Computed values

| Formula | Space group | System | Functional | Remark | Result |
|---|---|---|---|---|---|
| 4H-SiC | - | pair made of a B-on-Si substitution and a vanadium-on-Si substitution, 4H polytype, charge -1, spin 1/2, on the hexagonal site of Si and the quasi-cubic site of Si, about C1 symmetry, nucleus: Si with 4 C at 1.85 to 1.89 Å, 3.11 Å from the atom with the most spin | r2SCAN on HSE06 geometries | - | spin density integrated over the atom's Voronoi cell 0.012 electrons |
| HfO2 | Pca21 | La on Hf's site next to Zr on Hf's site, charge 0, spin 1/2, about C1 symmetry, nucleus: La with 8 O at 2.29 to 2.97 Å, part of the defect, 2.32 Å from the atom with the most spin | HSE | a lower, rearranged state exists; the electron may be partly the host's own | spin density integrated over the atom's Voronoi cell 0.031 electrons; spin-up minus spin-down s occupation in the atom's PAW sphere 0.004 electrons; N_p↑ − N_p↓ in the atom's PAW sphere 0.020 electrons; d-orbital spin population in the atom's PAW sphere 0.006 electrons; f component of the site's PAW-sphere spin magnetisation 0.005 electrons |